Calculated properties

Formula  Symmetry  Case  Functional  Remark  Result
příbramite (CuSbSe2)  Pnma  N on Se's site, site 4c at 0.12 0.25 0.32  r2SCAN+rVV10 with HSE06 band edges  -  (0/-) charge transition level above the VBM 0.02 eV; (0/-) charge transition level below the CBM 1.18 eV
sphalerite-type cadmium telluride  -  complex of arsenic substituting for tellurium and a missing cadmium atom  HSE06 hybrid DFT  the host may rearrange around As_Te–v_Cd(0); As_Te–v_Cd can rearrange into a lower defect  metastable (+/0) charge transition level above the VBM 0.70 eV; metastable (+/0) charge transition level below the CBM 0.82 eV
BaCa₂Mg₉(10-11) surface  R-3m  Mg-terminated, with 2 Mg, Mg and 2 Mg beneath  r2SCAN meta-GGA  -  WF 3.6 eV
FeGa(11-20) surface  R-3m  terminated by 2 Ga, with Fe₂Ga₂ beneath  r2SCAN meta-GGA  -  outward relaxation of surface Ga atoms relative to the slab center 0.10 Å
Cd₃BeSe₄  P-43m  missing selenium atom  HSE06 hybrid DFT  -  (2+/0) charge transition level above the VBM 1.01 eV; (2+/0) charge transition level below the CBM 1.11 eV
calcium oxalate (CaC₂O₄)  Pmna  missing carbon atom, 4h position, fractional coordinates 0, 0.43, 0.93  r2SCAN with HSE06 band edges  -  zero-phonon line for electron capture in charge state +1 3.78 eV; relaxation energy for electron capture in charge state +1 1.60 eV; average phonon energy for electron capture in charge state +1 104 meV; lower bound on the Huang–Rhys factor S for electron capture in charge state +1 15.5; classical NMP barrier (e⁻ capture, initial charge state +1) 0.74 eV; emission maximum assuming radiative electron capture by a center of charge +1 2.17 eV
sodium orthoplumbate (Na₄PbO₄)  P-1  lead on the sodium site, site multiplicity 2, Wyckoff letter i, coordinates 0.24, 0.98, 0.57  r2SCAN with HSE06 band edges  further charges may be stable  zero-phonon line for electron capture in charge state +2 1.88 eV; relaxation energy for electron capture in charge state +2 0.72 eV; average phonon energy for electron capture in charge state +2 40 meV; lower bound on the Huang–Rhys factor S for electron capture in charge state +2 18.2; classical NMP barrier (e⁻ capture, initial charge state +2) 0.47 eV; emission maximum assuming radiative electron capture by a center of charge +2 1.16 eV
Fr₂ZrW₃O₁₂  C2  niobium substituting for tungsten, Wyckoff site 2b, x = 0, y = 0.48, z = 0.5  r2SCAN with HSE06 band edges  -  unpaired-electron count n_unp at a net charge of +3 0.00; unpaired-electron count n_unp at a net charge of +2 1; unpaired-electron count n_unp at a net charge of +1 0.00; unpaired-electron count n_unp at a net charge of -1 0.00
SrEuI₂F₂  P4mm  -  r2SCAN+rVV10  -  calculated E_g 1.5 eV
Y₃Mg₅(110) surface  Cmmm  terminated by a half layer of Mg, with YMg beneath  r2SCAN meta-GGA  -  WF 3.5 eV
tin disulfide (SnS₂)  R-3m  antimony substituting for tin, Wyck. 3a, frac. coords. 0 0 0, most defect-favoring growth limit  r2SCAN+rVV10 with HSE06 band edges  -  defect formation energy with E_F halfway between the VBM and CBM 0.18 eV
ThIrAl  P-62m  neutral missing iridium atom, Wyckoff 2d, x = 1/3, y = 2/3, z = 0.5, iridium-rich growth  r2SCAN meta-GGA  -  ΔE_f without atomic relaxation 2.90 eV; change in net magnetic moment 0.0 Bohr magnetons
YSc₃(BO₃)₄(11-2) surface  P-1  terminated by 4 O, with YSc₃B₄O₄ beneath  r2SCAN meta-GGA  -  calculated E_g(surface) 4.25 eV
monoclinic praseodymium aluminum borate(10-2) surface  -  terminated by O (out of 3 O), with a half layer of B₄O₆, 2 O (out of 3 O) and PrAl₃ beneath, from the bulk band edges  HSE06 hybrid DFT  4f levels left out  ionization potential (IP) 9.1 eV
monoclinic lithium boron nitride  -  native nitrogen interstitial, at the chemical potential limit most favorable to the defect  r2SCAN with HSE06 band edges  -  E_form at the VBM (q = +1) 3.25 eV; E_form at the VBM (q = 0) 3.93 eV; E_form at the VBM (q = -1) 6.21 eV; E_form at the VBM (q = -2) 9.16 eV; E_form at the VBM (q = -3) 12.49 eV
strontium selenate (SrSeO₄)  P2₁/c  missing oxygen atom, atomic position 4e: 0.41, 0.22, 0.12  HSE06 hybrid DFT  further charges may be stable  (2+/0) charge transition level above the VBM 1.59 eV; (2+/0) charge transition level below the CBM 4.38 eV